{"compound": "NiAu2Tl3Bi3", "space_group": "P-62m", "method": "DFT (r2SCAN)", "modulus of rigidity [GPa]": 17, "elastic modulus [GPa]": 45}
{"compound": "SrScZn3", "space_group": "R-3m", "method": "r2SCAN+rVV10", "modulus of rigidity [GPa]": 23, "elastic modulus [GPa]": 59}
{"compound": "Sc3Ta2Pb2B8", "space_group": "R-3m", "method": "DFT (r2SCAN)", "modulus of rigidity [GPa]": 105, "elastic modulus [GPa]": 250}
{"compound": "KMgBi", "space_group": "Pnma", "method": "DFT (r2SCAN)", "modulus of rigidity [GPa]": 18, "elastic modulus [GPa]": 44}
{"compound": "RbErS2", "space_group": "R-3m", "method": "DFT (r2SCAN)", "modulus of rigidity [GPa]": 31, "elastic modulus [GPa]": 76}
{"compound": "Au2Ti4N3", "space_group": "P-3m1", "method": "DFT (r2SCAN)", "modulus of rigidity [GPa]": 85, "elastic modulus [GPa]": 225}
{"compound": "Ni16CrSi7O32", "space_group": "P-43m", "method": "r2SCAN+U", "modulus of rigidity [GPa]": 105, "elastic modulus [GPa]": 273}
{"compound": "CuMgInTe3", "space_group": "Cm", "method": "r2SCAN+rVV10", "modulus of rigidity [GPa]": 18, "elastic modulus [GPa]": 47}
{"compound": "Cd(OH)2", "space_group": "Cm", "method": "DFT (r2SCAN)", "modulus of rigidity [GPa]": 21, "elastic modulus [GPa]": 56}
{"compound": "TiNiZn2", "space_group": "Fm-3m", "method": "DFT (r2SCAN)", "modulus of rigidity [GPa]": 48, "elastic modulus [GPa]": 129}
{"compound": "TiWBC", "space_group": "Cmcm", "method": "DFT (r2SCAN)", "modulus of rigidity [GPa]": 192, "elastic modulus [GPa]": 473}
{"compound": "SrRh3O6", "space_group": "C2/m", "method": "DFT (r2SCAN)", "modulus of rigidity [GPa]": 52, "elastic modulus [GPa]": 135}
{"compound": "La2YThN4", "space_group": "R-3m", "method": "DFT-PBEsol", "modulus of rigidity [GPa]": 81, "elastic modulus [GPa]": 205}
{"compound": "Fe11O12", "space_group": "P-1", "method": "r2SCAN+U", "modulus of rigidity [GPa]": 68, "elastic modulus [GPa]": 180}
{"compound": "Pa2Ni9P", "space_group": "P-6m2", "method": "DFT (r2SCAN)", "modulus of rigidity [GPa]": 68, "elastic modulus [GPa]": 182}
{"compound": "Pb3LaRhTi3O12", "space_group": "R3", "method": "DFT (r2SCAN)", "modulus of rigidity [GPa]": 56, "elastic modulus [GPa]": 150}
{"compound": "Ba2NiGe2", "space_group": "Pbcm", "method": "DFT (r2SCAN)", "modulus of rigidity [GPa]": 14, "elastic modulus [GPa]": 38}
{"compound": "Sr3Te2S", "space_group": "P-3m1", "method": "r2SCAN+rVV10", "modulus of rigidity [GPa]": 26, "elastic modulus [GPa]": 65}
{"compound": "GdY17FeGa5O36", "space_group": "Cm", "method": "DFT (r2SCAN)", "modulus of rigidity [GPa]": 67, "elastic modulus [GPa]": 175}
{"compound": "Hf2Be17", "space_group": "R-3m", "method": "DFT (r2SCAN)", "modulus of rigidity [GPa]": 157, "elastic modulus [GPa]": 338}
{"compound": "Sc2Hf8Sn2N9", "space_group": "R-3m", "method": "DFT (r2SCAN)", "modulus of rigidity [GPa]": 114, "elastic modulus [GPa]": 284}
{"compound": "ScGa5(BO3)6", "space_group": "P-3", "method": "DFT (r2SCAN)", "modulus of rigidity [GPa]": 110, "elastic modulus [GPa]": 281}
{"compound": "Zr4CN3", "space_group": "P6_3/mmc", "method": "DFT (r2SCAN)", "modulus of rigidity [GPa]": 172, "elastic modulus [GPa]": 420}
{"compound": "Y2TaO4(PO4)", "space_group": "I-4m2", "method": "DFT (r2SCAN)", "modulus of rigidity [GPa]": 48, "elastic modulus [GPa]": 129}